Simulation summary

Crystal, Space group, Case, Theory, Remark, Result
bare α-Al₂O₃(0001) slab, -, "etch step *OH + *OH → *O + H2O(g) (H2O forming from OH and a neighbouring OH; once the site has reacted with 2 HBr), A_cell = 1.37 nm²", HSE06-D3(BJ)//r²SCAN+rVV10, not checked against measurements; the product is barely a minimum, desorption energy E_des of the volatile product 1.34 eV
N-for-O substitution in amorphous In-Zn oxide with 2 In to every 1 Zn, -, "site: O, original bonds: O–In 2.04 Å, O–In 2.05 Å, O–In 2.11 Å", DD-PBE0, "a learned potential made the glass; not checked against measurements, and a related check on crystals missed; one site in one model; includes a lasting rearrangement of the glass", charge-state transition level (-1/+1) under the CBM 0.86 eV; charge-state transition level (-1/+1) referenced to the VBM 1.68 eV
gaseous HfS2⁺, -, "doublet, cation of: hafnium disulfide", ωB97X-D3(BJ), -, "harmonic vibrational wavenumber (mode 1 of 3, in increasing order) 155 cm⁻¹; harmonic vibrational wavenumber (mode 2 of 3, in increasing order) 332 cm⁻¹; harmonic vibrational wavenumber (mode 3 of 3, in increasing order) 538 cm⁻¹"
"HCHO on an initially clean (111) surface of CoSi₂, topmost layers Si-Co-Si", -, "non-dissociative adsorption, θ = 0.91 nm⁻²", RPBE, not checked against measurements, "adsorption energy, negative when adsorption is favourable -0.64 eV"
bilayer of WSSe (S-W-Se from the bottom) on MoSSe (S-Mo-Se from the bottom) in AbA CaC stacking, -, "atomic planes listed from the bottom, A/B/C for anions, layers strained to share one in-plane unit cell", HSE06-D3(BJ) on r²SCAN+rVV10 geometries, not checked against measurements, ΔV (top vacuum − bottom vacuum) 1542.1 mV
a-InGaZnO (In:Ga:Zn = 1:3:2), -, "H atom (neighbours Zn at 1.64 Å (which has 3 O), Ga at 1.80 Å (4 O); nearest O at 2.51 and 2.56 Å) at an O vacancy holding one H (charge 0; as H on metal; the missing O was bonded to 1 In, 1 Ga and 2 Zn; nearest metals Ga at 1.6 Å, Zn at 1.9 Å, In at 2.6 Å, Zn at 2.6 Å and Zn at 3.6 Å)", DFT-r2SCAN, not checked against measurements; a learned potential made the glass; it may ionize in a larger cell; this form is never the stable one in HSE06, ¹H a_iso 8.4 MHz; ¹H hyperfine interaction along the principal axis of weakest coupling 7.1 MHz; second-strongest principal hyperfine coupling to the hydrogen-1 nucleus 7.7 MHz; largest-magnitude principal value of the ¹H hyperfine tensor 10.4 MHz
Ge(110) surface with each topmost Ge atom bonded to one H atom, -, "etch step (*Ge)(*GeH)2GeH + MeOH(g) → (*Ge)(*GeH)2Ge(OCH3) + H2(g) (MeOH replacing H), A_cell = 1.36 nm²", HSE06-D3(BJ)//r²SCAN+rVV10, not checked against measurements, "adsorption energy of the pre-reaction complex (negative if exothermic) -0.21 eV; E_rxn (non-interacting products minus non-interacting reactants) -0.02 eV; reaction energy ΔE_r (free reactants to adsorbed products, desorption excluded) -0.08 eV; desorption energy E_des of the volatile product 0.06 eV"
Al₂Ru₃La₅, I2₁3, after r2SCAN structural relaxation, LAK + Boltzmann transport with a constant mean free path, not checked against measurements, "relative resistivity change in a transverse magnetic field (orbital effect, averaged over three axes, B times mean free path of 100 T nm) 2.4 %; relative resistivity change in a transverse magnetic field (orbital effect, averaged over three axes, B times mean free path of 1000 T nm) 58 %; longitudinal orbital magnetoresistance Δρ/ρ at Bℓ = 100 T nm, averaged over three axes 1.3 %; longitudinal orbital magnetoresistance Δρ/ρ at Bℓ = 1000 T nm, averaged over three axes 24 %"
tantalum mononitride, P-6m2, "free-standing [10-10] nanowire (d = 0.57 nm), 12 atoms/cell, cell formula Ta₆N₆", PBEsol + non-self-consistent spin-orbit coupling on rescaled r²SCAN geometries, "run without spin, though it may be magnetic", smeared DOS at E_F (Fermi level inside the gap) 0.0564 states/(eV atom)
gas-phase dissociative electron attachment e⁻ + CuCp(OH2) → Cu(OH2)⁻ (as loosely held pieces) + Cp, -, -, PBE0-D3(BJ)//ωB97X-D3(BJ), not checked against measurements, thermodynamic threshold (T = 0 K) 1.46 eV
an isolated pair of neutral Co and Cu atoms, -, "lowest electronic state found, classical scattering by the repulsive part of the potential, by centre-of-mass energy", scalar-relativistic ωB97M-V, not checked against measurements, MTCS at 100 eV 3.32 Å²; MTCS at 300 eV 2.06 Å²; MTCS at 1000 eV 1.08 Å²; MTCS at 3000 eV 0.573 Å²
interstitial C near the interface of SiO2 on 4H-SiC(1-100), -, "0.1 Å into the amorphous SiO2 from interface 1, bonded to 1 C + 1 O + 1 Si at charge +2, bonded to 1 C + 3 Si at charge -2", DFT-HSE06, one site in one model; one charge is only metastable; this method missed its lab check, "vertical -1-to--2 level measured from the valence band maximum of 4H-SiC 3.92 eV; Franck-Condon relaxation energy in charge state -2 after the vertical transition from -1 0.49 eV; vertical -2-to--1 level measured from the valence band maximum of 4H-SiC 2.76 eV; Franck-Condon relaxation energy in charge state -1 after the vertical transition from -2 0.67 eV; offset ΔQ of the potential energy minima in the configuration coordinate diagram, -1/-2 1.4 amu^½ Å"
Al(CH₃)₃Cl(ads) → Al(CH₃)₂Cl(ads) + CH₃(ads) on Rh(111), -, -, harmonic transition-state theory on r²SCAN+rVV10//rev-vdW-DF2, the same calculation in rev-vdW-DF2 missed its lab check on barriers; an earlier saddle may be higher; the slab's lower magnetic state isn't used, log10 of the reverse reaction rate per site in s⁻¹ at unit coverages and 300 °C -0.9
pair of neutral Tl and Pb atoms in vacuum, -, "lowest state found, E(AB) − E(A) − E(B)", scalar-relativistic PBE0, not checked against measurements, potential energy of interaction with the atoms 0.45 Å apart 8520.9 eV; potential energy of interaction with the atoms 0.5 Å apart 5971.9 eV; potential energy of interaction with the atoms 0.6 Å apart 3197.7 eV; potential energy of interaction with the atoms 0.7 Å apart 1838.5 eV; potential energy of interaction with the atoms 0.8 Å apart 1097.9 eV; potential energy of interaction with the atoms 0.9 Å apart 677.3 eV
gas-phase reaction Sc(dmap)3 + H2O → Sc(OH)(dmap)2 + Hdmap, -, dmap: 1-dimethylamino-2-propoxo, transition-state theory on ωB97M(2)//PBE0-D3(BJ), not checked against measurements; the saddle lies below the separated products; the reactants first form a complex; the barrier from the reactants' complex may be much higher, log10 of the pseudo-first-order rate coefficient (s⁻¹) at 200 °C under 100 Pa of the co-reactant 3.3; log10 of the pseudo-first-order rate coefficient (s⁻¹) at 300 °C under 100 Pa of the co-reactant 3.0; log10 of the pseudo-first-order rate coefficient (s⁻¹) at 400 °C under 100 Pa of the co-reactant 2.8
perovskite SrTiO3, -, "(111) film at -2% biaxial strain, space group P-1, pseudocubic axes a ≤ b ≤ c", DFT (LDA), not checked against measurements, unit-cell dimension a 3.810 Å; b 3.824 Å; c-axis lattice constant 3.833 Å; V_cell/Z 55.80 Å3; average inter-octahedral bond angle at the shared anions 168.7 degrees; largest cell-angle deviation Δθ_max from 90° 1.5 degrees
zinc-blende indium(III) phosphide, F-43m, "indium-site cadmium, defects of charge -1 at 1 × 10²⁰ cm⁻³, no scattering by free electrons or holes", r²SCAN + T-matrix and Boltzmann transport, this method missed its lab check on dopants that give free carriers; the defect's scattering is probably a little low, lattice thermal conductivity at 300 K with defect scattering from force-constant changes only 43.4 W/m·K
isolated Mo adatom on one Pt layer pseudomorphic with Ir(111), -, -, transition-state theory on PBEsol with r²SCAN+rVV10's prefactor, not checked against measurements; functionals disagree on its spin; the added element's arrangement is assumed, hopping rate per path in the easiest direction at 25 °C 3.9e+08 s⁻¹; hopping rate per path in the easiest direction at 100 °C 2.2e+09 s⁻¹; hopping rate per path in the easiest direction at 250 °C 1.5e+10 s⁻¹; hopping rate per path in the easiest direction at 400 °C 4.5e+10 s⁻¹
substitutional Ta at a site 2.3 Å below the Pd(111) surface, -, -, rev-vdW-DF2, this method missed its lab check on pure metals, formation energy of substitutional Ta on the Pd site (referenced to the elemental solids) -3.45 eV; segregation energy relative to the equivalent site 4.5 Å below the surface (negative if this site is favored) -0.28 eV
4H-carborundum, -, "nitrogen interstitial neighboring silicon-site arsenic, 4H polytype, charge +1, spin 1/2, on the quasi-cubic site of Si, about C1 symmetry, nucleus: C with 1 N at 1.35 Å, 1 Si at 1.80 Å and 1 As at 1.84 Å, with the most spin", DD-PBE0 on HSE06 geometries, -, ¹³C Fermi contact term a 67.0 MHz; anisotropic ¹³C HFC A_aniso (A∥ = A_iso + 2A_aniso) 64.8 MHz; spin density integrated over the atom's Voronoi cell 0.651 electrons
wurtzite Al0.75Sc0.25N with Ca on 6.25% of the cation sites and compensating vacancies on 2.08% of the N sites, -, "stress-free, one quasi-random Al33Sc12Ca3N47 cell", HSE06 on r²SCAN+rVV10 geometries, this method missed its lab check, calculated bandgap (counting any defect levels) 3.23 eV
iridium monosilicide, Pnma, "freestanding 0.63-nm-thick (001)-oriented thin film, 8 atomic layers, Si termination top and bottom, bulk-truncated d_12(Si–Ir) = 0.89 Å", DFT-r2SCAN, not checked against measurements, E − E_bulk per atom at 0 K 0.651 eV per atom; excess energy per unit nominal surface area at 0 K 2.31 J/m²
carbon, Fd-3m, substitutional chromium dopant, DFT-r2SCAN, this charge state isn't settled, "r_min(Cr–C), charge state q = +1 1.75 Å; Cr dopant offset from the lattice site at q = +1 0.06 Å; r_min(Cr–C), charge state q = 0 1.76 Å; Cr dopant offset from the lattice site at q = 0 0.03 Å; r_min(Cr–C), charge state q = -1 1.75 Å; Cr dopant offset from the lattice site at q = -1 0.02 Å"
"NH₂/OH/NH-terminated a-Si₂N₂O (1.7, 3.4 and 3.4 groups/nm², respectively)", -, "etch step (*NH)2(*O)SiF + HF(g) + H2O(g) → (*NH)(*O)SiF2 + *NH2 + H2O(g) (HF breaking the Si-N back bond, with H2O as the proton's relay), Si center with initial d(Si–F) = 1.59 Å, d(Si–O) = 1.64 Å and d(Si–N) = 1.69, 1.71 Å, breaking the 1.71 Å bond, cell area 1.18 nm²", RPBE//r²SCAN+rVV10, "not checked against measurements; its edge-sharing tetrahedra may be unusually reactive; one patch of a glass that a learned potential made; one site of one small amorphous model; the surface is metastable, as it has a lower form", "E_rxn (non-interacting products minus non-interacting reactants) -0.72 eV; reaction energy ΔE_r (free reactants to adsorbed products, desorption excluded) -0.90 eV; desorption energy E_des of the volatile product 0.17 eV"